Computed values

## B3Al2As5 (space group C2), (100) surface, 12.4 Å film
PBEsol results
remark: doubtful: it includes the strain energy of another functional's geometry
E_surf: 1.39 J m⁻²